Simulation summary

r²SCAN gives Al1 Ba12 Cu6 (Im-3) a shear modulus of 9.2 GPa, a Young's modulus of 22.6 GPa, a Poisson ratio of 0.23, a density of 4.55 g/cm³, a hydrostatic bulk modulus of 13.8 GPa and a universal anisotropy index of 0.10.

r²SCAN predicts that Ge2 Si2 Y3 (C2/m) (remark: metallic, and in good metals electrons carry most of the heat) has a bulk over shear modulus of 1.70, a longitudinal sound speed of 5.41 km/s, a transverse sound speed of 3.11 km/s, a mean sound speed of 3.45 km/s, a Debye temperature of 371 K and a minimum lattice thermal conductivity of 0.84 W/(m K).

r²SCAN gives LaPdZnGe2 (I-4m2) a mean Bader charge (La) of 1.52 e, a mean Bader charge (Pd) of -0.68 e, a mean Bader charge (Zn) of 0.22 e and a mean Bader charge (Ge) of -0.53 e.

r2SCAN+rVV10 shifted to the HSE06 gap gives BaMg2Bi2 (Fddd) a calculated onset above band gap of 0.49 eV, an onset of direct absorption at 10 per μm of 1.88 eV, a direct absorption at 589 nm of 21 per μm and an efficiency of an ideal solar cell 0.5 μm thick by direct absorption of 17.3 %.

r²SCAN predicts that Rh2 Y1 Zn2 (P4/mbm) has an electrons per atom (filled shells, Y 4d) of 2.3, a band centre from the Fermi level (filled shells, Y 4d) of -2.66 eV, an electrons per atom (filled shells, Rh 4d) of 8.6, a band centre from the Fermi level (filled shells, Rh 4d) of -2.25 eV, an electrons per atom (filled shells, Zn 3d) of 9.9 and a band centre from the Fermi level (filled shells, Zn 3d) of -7.24 eV.

r2SCAN+U+rVV10 predicts that Ag1 Cl5 Fe1 (C2/c) has an electron density of states mass of 1.9 m_e, an effective density of conduction states at 300 K of 6.6e+19 per cm³, a distance to the next conduction band of its spin of 0.18 eV, a hole mass of 0.77 m_e, a hole density of states mass of 2.2 m_e and an effective density of valence states at 300 K of 8.4e+19 per cm³.

r2SCAN+SOC predicts that Cr2 O5 Ti1 (Cmcm) has an orbital moments (spins along b, Cr) of -0.026 μB, an orbital moments (spins along b, Ti) of -0.002 μB, an orbital moments (spins along a, Cr) of -0.025 μB and an orbital moments (spins along a, Ti) of -0.002 μB.

r2SCAN+rVV10 predicts that Sr2AcPaAs4 (P2/m) has an energy above hull of 40 meV/atom, a cohesive energy of 4.83 eV/atom, a density of 6.50 g/cm³ and a formation energy with spin-orbit coupling of -1.486 eV/atom.